compound; case; method; remark; initial-state O 1s core-level shift (CLS) from the mean O binding energy in the defect-free film [eV]; initial-state oxygen 1s core-electron binding energy minus that of the same atom without the defect [eV]
a-GaZnO (Ga:Zn = 1:5); "O atom (bonded to 1 Ga and 2 Zn; 3.24 Å from the defect) at an O vacancy (charge +2; the missing O was bonded to 1 Ga and 2 Zn; nearest metals Zn at 2.0 Å, Zn at 2.7 Å, Ga at 2.7 Å, Zn at 2.8 Å and Zn at 3.0 Å)"; DFT (r2SCAN); "not checked against measurements; a learned potential made the glass; includes a lasting rearrangement of the glass; without the cell's charged background, about 0.2 eV higher per unit of positive charge; with the core hole its sign may differ"; -0.32; 0.05
glassy Ga2O3; "O atom (neighbours Ga at 1.83 Å (which has 5 O), Ga at 1.92 Å (5 O), Ga at 1.93 Å (5 O); 2.35 Å from the defect) at interstitial H (charge -1; as H on metal; nearest metals Ga at 1.6 Å, Ga at 2.0 Å, Ga at 2.7 Å, Ga at 2.9 Å and Ga at 2.9 Å)"; DFT (r2SCAN); "not checked against measurements; a learned potential made the glass; usually not the lowest form at this charge; without the cell's charged background, about 0.2 eV higher per unit of positive charge; with the core hole its sign may differ"; -0.68; -0.81
a-InZnO (In:Zn = 2:1); "O atom (bonded to 4 In; 3.68 Å from the defect) at interstitial H (charge +1; as a hydroxyl; nearest metals Zn at 2.3 Å, Zn at 2.4 Å, In at 2.7 Å, Zn at 2.9 Å and In at 2.9 Å)"; DFT (r2SCAN); "not checked against measurements; a learned potential made the glass; without the cell's charged background, about 0.2 eV higher per unit of positive charge; with the core hole its sign may differ"; 0.37; 0.10
amorphous oxide with a metal composition of In:Ga:Zn = 2:1:3; "O atom (bonded to 2 In and 1 Ga; 3.62 Å from the defect) at interstitial H (charge +1; as a hydroxyl; nearest metals Ga at 2.5 Å, In at 2.5 Å, Ga at 2.8 Å, Zn at 2.9 Å and In at 2.9 Å)"; DFT (r2SCAN); "not checked against measurements; a learned potential made the glass; without the cell's charged background, about 0.2 eV higher per unit of positive charge; with the core hole its sign may differ"; 0.14; 0.04
a-InZnO (In:Zn = 1:2); "O atom (bonded to 4 Zn; 3.32 Å from the defect) at interstitial H (charge -1; as a hydroxyl; nearest metals Zn at 2.3 Å, Zn at 2.4 Å, In at 2.8 Å, Zn at 3.0 Å and In at 3.0 Å)"; DFT (r2SCAN); "not checked against measurements; a learned potential made the glass; it may ionize in a larger cell; metals trap two of the electrons, and in HSE06 such forms are almost never as stable as charge +1; without the cell's charged background, about 0.2 eV higher per unit of positive charge; with the core hole its sign may differ"; -0.10; 0.19
a-GaZnO (Ga:Zn = 1:1); "O atom (bonded to 2 Ga and 2 Zn; 3.05 Å from the defect) at an O vacancy holding two H (charge +2; as one H on metal and a hydroxyl; the missing O was bonded to 2 Ga and 1 Zn; nearest metals Ga at 1.9 Å, Ga at 1.9 Å, Ga at 3.5 Å, Zn at 3.8 Å and Ga at 3.8 Å)"; DFT (r2SCAN); "not checked against measurements; a learned potential made the glass; includes a lasting rearrangement of the glass; without the cell's charged background, about 0.2 eV higher per unit of positive charge; with the core hole its sign may differ"; 0.25; 0.20